We ran EAM (force field) on Au1 Cu4 [No. 71] and found that its wavenumber of the lowest-lying optical phonon at the Brillouin zone centre (negative if imaginary) is 75.10 cm⁻¹. We ran DFT-PBEsol on Ca1 Sc1 Se2 [No. 129] and found that its wavenumber of the lowest-lying optical phonon at the Brillouin zone centre (negative if imaginary) is 59.38 cm⁻¹. We ran PET-OMat-S (machine-learned potential) on Co2 Ni3 [No. 166] and found that its wavenumber of the lowest-lying optical phonon at the Brillouin zone centre (negative if imaginary) is 89.21 cm⁻¹. We ran MACE-MPA-0+D3(BJ) (machine-learned potential) on I2 S2 Zr1 [No. 12] and found that its wavenumber of the lowest-lying optical phonon at the Brillouin zone centre (negative if imaginary) is 46.00 cm⁻¹.